Simulation summary

a mean-field microkinetic model on r²SCAN+rVV10//rev-vdW-DF2 (worse than guessing on published processes) predicts that thermal ALD of CoSi on Co/Si-terminated CoSi(100) from Co(CH2CHCH2)(CO)3, then Si2Cl6, then H2 (doses: 10 Pa for 2 s then 100 Pa for 10 s then 100 Pa for 10 s, with 5 s purges) (remark: this model missed its lab check; growth from the precursor alone may be false; the model has no sink for the precursor's carbon, so any that stays limits growth; the slab's lower magnetic state isn't used; self-limited growth, off the film's composition, with solid SiO2 favoured) has a net Co growth per cycle (200 °C) of 4.0 atoms/nm² and a net Si growth per cycle (200 °C) of 0.42 atoms/nm². HSE06 + one-dimensional multiphonon theory predicts that nickel on a lattice site (NiSi) in diamond cubic silicon (net magnetization 1 μB (q = +1), 0 μB (q = 0)) (remark: the spin is unsure; near or past the s-wave limit, so it only shows fast capture; such values missed their lab check badly, and real capture can be far faster) has a direct multiphonon capture cross-section at 300 K (hole capture at charge 0) of 6.4e-14 cm², a direct multiphonon capture cross-section at 150 K (hole capture at charge 0) of 1.2e-13 cm², a direct multiphonon capture cross-section at 450 K (hole capture at charge 0) of 4.3e-14 cm², a direct multiphonon capture coefficient at 300 K (hole capture at charge 0) of 9.9e-07 cm³/s and an activation energy of the capture cross-section near 300 K (hole capture at charge 0) of -0.02 eV. transition-state theory on rev-vdW-DF2//r²SCAN+rVV10 predicts that the reaction [C4H10O3P]* + Mo(PhEt)2 → [C4H10O3P]Mo(PhEt)* + PhEt (Mo(PhEt)2 = bis(ethylbenzene)molybdenum) at a full inhibitor layer of butylphosphonic acid (bound by BuPO3H2 + OH* → PC4H10O3* + H2O; 5.4 per nm²), less one molecule per cell, on amorphous Al2O3 with 7.2 OH/nm² (1.11 nm² slab cell, gas phase at 10 Pa) (remark: not checked against measurements; from a constrained structure, not a true saddle; one patch of a glass that a learned potential made; the products lie above the transition state; the reference layer relaxed to a lower form; the slab has a lower form; with estimated vibrations) has a log10 of the reaction probability per collision (250 °C) of -24.8. rev-vdW-DF2 gives the band of the symmetric Si-O stretch of O bonded to C and Si (mixed with the skeletal bend at Si bonded to C and three O; one mode per cell) at the reacting site after the step O-H* + Si(nPr)(OMe)3 → O-Si(nPr)(OMe)2* + MeOH on (101)-oriented alpha-cristobalite SiO2 with 4.9 Q3 Si-OH surface sites per nm² (cell area 1.6 nm²) (remark: not checked against measurements; the product may have lower forms) an infrared intensity (per cell, field normal to the surface) of 23 km/mol. rev-vdW-DF2//r²SCAN+rVV10 predicts that the reaction Zn(CO)* + 2 F* → Zn vacancy + ZnF2(CO)(g) at a top Zn atom (originally bonded to 4 F and 1 O) on fluorinated w-ZnO(10-10) (11.9 F/nm²) (1.34 nm² surface cell) (remark: not checked against measurements; the surface is metastable, as it has a lower form) has a desorption energy of the etch product of 2.25 eV. HISS gives an O vacancy with added H near the interface of orthorhombic Hf0.5Zr0.5O2(100) on amorphous SiO2 (d = 0.3 Å from interface 1, in the o-Hf0.5Zr0.5O2 region) (remark: one site in one model; not checked against measurements) a binding energy (positive if bound) relative to a free H atom (charge +1 before and after) of 3.69 eV and a binding energy (positive if bound) relative to a free H atom (charge 0 before and after) of 1.87 eV. HSE06 ΔSCF on r²SCAN geometries predicts that F on O's site next to interstitial H in monoclinic HfO2 [P21/c] (charge 0, on the O site with 3 Hf at 2.04 to 2.14 Å, atom: Hf with 1 H at 2.00 Å, 6 O at 2.08 to 2.24 Å and 1 F at 2.19 Å, 2.0 Å from the defect) (remark: such values missed their lab check, which had only other elements; the frozen core may make Hf's shifts 10 to 20% too large) has a core-level Hf 4f binding-energy shift (relative to the perfect crystal) of -0.01 eV. PBE0-D3(BJ) predicts that gaseous Ru(chd)(CO)3 (chd: 1,3-cyclohexadiene) has a shortest Ru-C distance (centre to ligand) of 1.906 Å, a longest Ru-C distance (centre to ligand) of 2.203 Å, an intrinsic atomic orbital charge on the central Ru of 0.64 e and a Bader charge on the central Ru of 0.76 e. rev-vdW-DF2//r²SCAN+rVV10 predicts that the reaction Ga* + 3 F* + 3 C2H6(g) → Ga vacancy + Ga(C2H5)3(g) + 3 HF(g) at a top Ga atom (originally bonded to 3 F and 2 O) on fluorinated β-Ga2O3(010), with 11.6 F per nm² (1.37 nm² cell) (remark: r2SCAN+rVV10 missed its lab check on which materials etch; the surface is metastable, as it has a lower form) has an overall reaction energy per atom removed of 6.97 eV. ωB97M-V/SMD//B3LYP-D4 gives the aqueous cleavage of the Si-N bond of SiF3-NH2 (a cluster model of silicon nitride) by HF with H3O⁺ (3 further explicit waters, etchant at 1 mol/L, its parts already together, associative path) (remark: this method missed its lab check) an electronic energy of the product complex relative to the separated reactants of -188.7 kJ/mol. PBE0-D3(BJ)//ωB97X-D3(BJ) gives electron-impact ion-pair formation from gas-phase Mo(CF3)Cl5 producing MoCl5⁻ and CF3⁺ (remark: not checked against measurements) a thermochemical threshold energy at 0 K of 5.23 eV. ωB97M-V//ωB97X-D3(BJ) gives the unimolecular gas-phase decomposition of the rearranged HfH2F2 monocation to HfHF2 + H⁺ (remark: not checked against measurements) a dissociation energy at 0 K of 7.50 eV.